Calculated properties

compound & space group & case & method & remark & result \\
\hline
the reaction Ni(acac)2* + H* → Ni(acac)* + Hacac* on Ni/Si-terminated NiSi(111) & - & Hacac: acetylacetone (enol), acac: acetylacetonate & optB88-vdW//rev-vdW-DF2 & this method puts whole depositions too far uphill; an adsorbed state has a lower form, perhaps behind a barrier & energy of reaction with all species adsorbed separately -1.23 eV \\
α-AlF$_3$(01-12) with a single AlF$_3$ ad-unit & - & reaction Al* + 3 F* + 3 Hhfac(g) → Al(hfac)3(g) + 3 HF(g) at the added Al atom (originally bonded to 5 F), simulation cell with a 1.92 nm² cross-section parallel to the surface & rev-vdW-DF2//r2SCAN+rVV10 & r2SCAN+rVV10 missed its lab check on which materials etch & energy change of the overall reaction per etched atom 1.63 eV \\
Br-doped stepped Mo(321) (one dopant atom on the Mo site 0.7 Å below the surface) & - & Br moves off-site on relaxation & BEEF-vdW on rescaled rev-vdW-DF2 geometries & the same calculation in rev-vdW-DF2 missed its lab check on pure metals & Br-for-Mo substitutional energy with μ(Br) = E(HBr, gas) − ½E(H$_2$, gas) and μ(Mo) = E(solid Mo) per atom -0.94 eV; E$_{seg}$ (vs. equivalent site 4.0 Å deep, negative when this site is preferred) -4.83 eV \\
gas-phase reaction TiCl3(O2CH) → TiHCl3 + CO2 & - & - & r2SCAN-D4//PBE0-D3(BJ) & not checked against measurements & ΔH$_{rxn}$ at 298 K 139.0 kJ/mol \\
bcc W(110)/melt-quenched W$_5$Si$_3$/bcc W(110) junction with a W$_5$Si$_3$ thickness of about 10 Å & - & mean across 3 small structures, listed from the bottom, parallel close-packed rows & r2SCAN + Landauer transport & this method missed its lab check on sharp joins of pure metals; a learned potential made the glass; the film has at least partly crystallized & resistance-area product 3.56 fΩ m² \\
the second transition state in the aqueous cleavage of the Si-O bond of SiF3-OH by water & - & 3 further explicit waters, in pure water, associative path; at this point: H transfer & ωB97M-V/SMD//B3LYP-D4 & - & Wiberg bond index of the Si–O bond to the leaving group 0.73; IAO charge on the central Si atom 2.02 e; q$_{IAO}$(leaving O) -0.92 e \\
interstitial H near the interface of amorphous Al2O3 on amorphous InGa3Zn2O8 & - & 0.6 Å into the amorphous Al2O3 from interface 1, bonded to 1 O at charge +1, bonded to 2 O at charge -1 & HSE06 & one site in one model; a metastable level; the H stays a proton, with its electrons on the stack's own atoms; this method missed its lab check; includes rebonding & ε$_{vert}$(0→-1) − E$_{VBM}$(a-InGa$_3$Zn$_2$O$_8$) 3.14 eV; E$_{relax}$ after vertical transition (0 → -1) 1.13 eV; ε$_{vert}$(-1→0) − E$_{VBM}$(a-InGa$_3$Zn$_2$O$_8$) 0.85 eV; E$_{relax}$ after vertical transition (-1 → 0) 1.15 eV; ΔQ (0/-1) 5.8 amu^½ Å \\
bare NiO(100) surface & - & reaction Ni(HCOO)2* + 2 H* (on O) → Ni vacancy holding 2 H + Ni(HCOO)2(g) at a top Ni atom (originally bonded to 5 O), simulation cell with a 1.38 nm² cross-section parallel to the surface & r2SCAN+rVV10 & not checked against measurements; another spin state is close in energy & desorption energy (E$_{des}$) of the etch product 3.41 eV \\
isolated system of one neutral magnesium atom and one neutral arsenic atom & - & lowest electronic state found, relative to the separated-atom limit & scalar-relativistic PBE0 & not checked against measurements & interatomic potential at 0.5 Å 798.7 eV; interatomic potential at 0.6 Å 469.8 eV; interatomic potential at 0.7 Å 276.2 eV; interatomic potential at 0.8 Å 164.2 eV; interatomic potential at 0.9 Å 101.5 eV; interatomic potential at 1 Å 65.59 eV \\
hydroxylated rutile SnO2(110), with 4.7 terminal OH and 4.7 bridging OH per nm², after replacing 4.7 OH per nm² by F & - & reaction OH(surface) + 1/2 F2(g) → F(surface) + 1/2 O2(g) + 1/2 H2(g), simulation cell with a 1.29 nm² cross-section parallel to the surface & RPBE//r2SCAN+rVV10 & not checked against measurements; sensitive to the slab's thickness & mean reaction energy between zero coverage and this coverage -0.65 eV \\
diffusion of the interstitial O along the Σ3 (111)[1-10] symmetric tilt grain boundary in CsCl-type IrAl & - & - & PBEsol & not checked against measurements & migration energy along [1-10] 0.60 eV; migration energy along [11-2] 0.60 eV; migration barrier along the easiest direction, referenced to bulk 0.31 eV; migration barrier in the easiest direction minus the bulk's, plus the segregation energy -2.03 eV \\
substitutional Ni on the Al site at the NiAl(110)/Ru(0001) coincidence interface & - & 0.93 nm² per antisite atom, 8:15 coincidence of surface unit cells, 30° in-plane rotation, strain in Ru of -0.2% and -2.2% & r2SCAN & not checked against measurements; an idealized interface, with no sites tried inside the Ru & ΔE$_{seg}$ for the lowest-energy segregation site, bulk NiAl substitutional reference (negative = attractive) -0.20 eV \\
gas-phase reaction MgCl(NMe2) → MgCl + NMe2 & - & - & a collision-limit estimate on ωB97M(2)//PBE0-D3(BJ) & not checked against measurements & log10 of the upper limit to the high-pressure-limit rate constant (s⁻¹) at 200 °C -11.5; log10 of the upper limit to the high-pressure-limit rate constant (s⁻¹) at 300 °C -6.3; log10 of the upper limit to the high-pressure-limit rate constant (s⁻¹) at 400 °C -2.7 \\
Ir(111)-(2×2)-O (θ = 1/4, fcc sites) & - & C atom (bonded to 3 H and Si; C-Si 1.90 Å) of intact adsorbed SiMe4, areal coverage of 0.98 per square nanometer & r2SCAN ΔSCF on r2SCAN+rVV10 geometries & its lab check passed, but had no case like this & C 1s binding energy (referenced to the Fermi level, calibrated to one measured line) 283.08 eV \\
hexagonal La2O3 & P-3m1 & F on O's site, charge 0, spin 1/2, on the O site with 6 La at a mean 2.73 Å, about C3v symmetry, nucleus: La with 7 O at 2.31 to 2.76 Å, 3.97 Å from the atom with the most spin, mean of 3 alike & r2SCAN on HSE06 geometries & hardly checked against measurements for such a metal; this charge is never the stable one; the defect's images may have set the spin's place; the orbital term is left out, and may be large; the isotropic part lacks core polarization & ¹³⁹La Fermi contact hyperfine coupling 12.6 MHz; anisotropic HF constant b of ¹³⁹La (defined by A∥ = a + 2b) 0.21 MHz \\
the aqueous conversion of [TiO(H3SiO4)2(H2O)3] (distorted octahedral, singlet, ligand bound by 2 O, protonated at O ×6) to [Ti(H3SiO4)2(OH)2] (tetrahedral, singlet, ligand bound by 2 O, protonated at O ×6) & - & balanced by liquid water; ligand, in any protonation state: silicate & LC-ωPBE-D3(BJ)/SMD//B3LYP-D4 with no outer waters & not checked against measurements & standard Gibbs energy change (ΔG°, 25 °C) -21.7 kJ/mol \\
sinoite (disilicon dinitride oxide) & - & V$_\text{Si}$-F$_\text{O}$ complex, charge -2, spin 1/2, about C1 symmetry, nucleus: N with 2 Si at 1.62 Å, 3.11 Å from the atom with the most spin & DD-PBE0 on HSE06 geometries & the sign means little, as η is near 1 & quadrupolar coupling constant C$_Q$ for nitrogen-14 -0.98 MHz \\
H atom transfer from adsorbed C$_2$H$_4$ to the Al-terminated Al$_3$Ti(110) surface, leaving CH$_2$CH* & - & - & RPBE//rev-vdW-DF2 & not checked against measurements & energy of reaction with all species adsorbed separately 0.34 eV \\
amorphous phase of In-Ga-Zn-O with 1:2:1 cation stoichiometry & - & In atom (bonded to 5 O; 3.84 Å from the defect) at an O vacancy holding two H (charge +2; as one H on metal and a hydroxyl; the missing O was bonded to 1 In, 2 Ga and 1 Zn; nearest metals Ga at 1.7 Å, Ga at 2.2 Å, In at 2.4 Å, Zn at 2.5 Å and Zn at 3.6 Å) & LAK on r2SCAN geometries & such values missed their lab check, which had only other elements; a learned potential made the glass & ¹¹⁵In C_Q 239 MHz \\
Cl atom transfer from adsorbed SiBr$_2$Cl$_2$ to the Si-terminated Mo$_5$Si$_3$(110) surface, leaving SiBr$_2$Cl* & - & - & harmonic transition-state theory on rev-vdW-DF2 & this method missed its lab check on barriers & log10 of the rate constant of the forward reaction in s⁻¹ at 200 °C 7.6; log10 of the rate constant of the forward reaction in s⁻¹ at 300 °C 8.5; log10 of the rate constant of the forward reaction in s⁻¹ at 400 °C 9.1; log10 of the backward rate constant in site⁻¹ s⁻¹ at 300 °C and unit coverages -5.9; log10 of the fraction of gas-phase collisions with the surface that lead to reaction at 300 °C -4.8 \\
H atom transfer from adsorbed CH$_2$NH$_2$ to the Si-terminated TaSi$_2$(10-12) surface, leaving CHNH$_2$* & - & - & harmonic transition-state theory on optB88-vdW//rev-vdW-DF2 & the same calculation in rev-vdW-DF2 missed its lab check on barriers; the surface itself rearranges & log10 of the backward rate constant in site⁻¹ s⁻¹ at 300 °C and unit coverages 4.6 \\
gaseous Hf(CH2tBu)Cl3⁺ & - & doublet, rearranged, cation of: trichloro(neopentyl)hafnium & ωB97X-D3(BJ) & - & Hirshfeld atomic charge of Hf 0.66 e; net charge on each Cl atom from Hirshfeld population analysis -0.10 e; integrated spin density on the Hf atom (Hirshfeld partitioning) 0.14; lowest Hirshfeld atomic spin density among the Cl atoms 0.01; maximum Hirshfeld N$_α$ − N$_β$ on one Cl atom 0.03 \\
gas-phase reaction ZnEt2(C2H4) → ZnEt2 + C2H4 & - & - & CCSD(T)//PBE0-D3(BJ) & not checked against measurements; a ligand is only loosely held & BDE_298 14.0 kJ/mol \\
aqueous cleavage of the Si-N bond of Si(SiH3)(NH2)2-NHSiH3 (a cluster model of silicon-rich nitride) by water (helped by H3PO4) & - & 3 extra explicit H2O, [etchant] = 1 M, associative pathway & PBE0-D3(BJ)/SMD//B3LYP-D4 & this method missed its lab check; probably overstates the barrier, as another protonated group would leave first; ωB97M-V's Si-N barriers are far below those from measured etch rates & ΔG‡ at 25 °C (maximum rise in G from the reactants or any prior on- or off-path minimum) 50.1 kJ/mol; decadic logarithm of the Eyring–Polanyi rate per bond in s⁻¹ at 25 °C with etchant at 1 mol dm⁻³ 4.0 \\
free-standing ZrO$_2$ slab (parent phase: polar orthorhombic Pca21, orientation: (001), cation layers: 6) & - & polar axis [001], adsorbed species: OH⁻ (positive face) and H⁺ (negative face), 1 each per 27 Å² & r2SCAN+rVV10 & not checked against measurements & surface stress along the 5.06 Å cell edge (tensile positive) 1.96 N/m; surface stress perpendicular to the 5.06 Å cell edge (tensile positive) -0.38 N/m; magnitude of the surface shear stress along the 5.06 Å cell edge 2.36 N/m \\
amorphous SiN:H containing 20 at.% hydrogen (modeled as Si$_{44}$N$_{62}$H$_{26}$) & - & reaction Si-N + NH3 → Si-NH2 + H-N of one molecule with one Si-N bond, at one Si–N bond (1.78 Å) chosen for its low-lying transition state, where the attacked Si has 1 H and 3 N neighbors and the leaving N has 3 Si, at 107° and 120° to the bond & r2SCAN on r2SCAN+rVV10 geometries & not checked against measurements; the glass is a bond-switching model & pre-reactive complex energy relative to the separated reactants (free molecule and empty glass) 0.59 eV \\
low-density amorphous InGaZnO$_4$ (4.75 g/cm³) & - & O atom (bonded to 2 In and 1 Ga; 3.66 Å from the defect) at an O vacancy (charge 0; the missing O was bonded to 3 In; nearest metals In at 1.7 Å, In at 1.9 Å, In at 2.0 Å, Zn at 3.1 Å and Zn at 3.4 Å) & r2SCAN & such values missed their lab check; a learned potential made the glass & ¹⁷O C_Q -4.19 MHz; electric field gradient asymmetry parameter 0.43 \\
Mo_3 supported on Si(100)(2×1)-Cl, two Cl per dimer (one on each dimer atom) & - & lowest-energy configuration found, surface reaction allowed & r2SCAN+rVV10 & it reacts with the surface, and a lower structure may well be missing & r$_{min}$(Mo-Mo) within the cluster 2.36 Å; min. distance to a surface chlorine atom 2.23 Å; sum of the Hirshfeld spin moments of the cluster atoms 0.0 Bohr magnetons; E$_{adh}$ (vs. isolated cluster at its as-adsorbed geometry, positive if bound) 9.60 eV \\
beta-trisilicon tetranitride & P6$_3$/m & point defect Pt$_\text{i}$, charge +1, spin 1/2, about Ci symmetry, nucleus: N with 3 Si at 1.77 Å and 1 Pt at 2.40 Å, 2.4 Å from the atom with the most spin, mean of 4 alike & DD-PBE0 on HSE06 geometries & - & isotropic part of the nitrogen-14 hyperfine tensor 17.9 MHz; ¹⁴N anisotropic hyperfine constant b (A∥ = a + 2b) 4.10 MHz; quadrupolar coupling constant C$_Q$ for nitrogen-14 -0.93 MHz; atomic spin population (Voronoi partitioning) 0.074 electrons \\
monoclinic ZrO$_2$, space group P21/c, with Ti substituted on 25% of the cation sublattice & - & unstressed, disorder represented by a single Zr$_{24}$Ti$_8$O$_{64}$ quasirandom cell & r2SCAN+rVV10 & - & CN_eff(Ti) 5.8; average bond length of Ti 1.999 Å; CN_eff(Zr) 6.7; average bond length of Zr 2.130 Å; CN_eff(O) 3.3; average bond length of O 2.097 Å \\
(10-10) face of AlN whose topmost Al atoms each carry one NH$_2$ and whose topmost N atoms each carry one H & - & band of the antisymmetric N-H stretch of weakly hydrogen-bonded NH2 bonded to Al (4 modes per cell) at the reacting site after the step N-H* + MoO2Cl2 → N-MoO2Cl* + HCl, cell covering 0.9 square nanometres & r2SCAN+rVV10 & the product may have lower forms & ω$_{harm}$ (lowest mode of the band) 3517 cm^-1; ν̃_harm of the band's highest-wavenumber component 3559 cm^-1; harmonic wavenumber for polarization perpendicular to the surface 3523 cm^-1; ω$_{harm}$ (E ∥ surface) 3530 cm^-1 \\
D019 ZrNi$_3$ & - & r²SCAN geometry & r2SCAN + SOC & - & mean Fermi velocity v$_F$ 3.71 ×10⁵ m/s \\